Simulation summary

[HSE06] MgZn4SeTe4 (space group Imm2): calculated smallest direct gap = 2.257 eV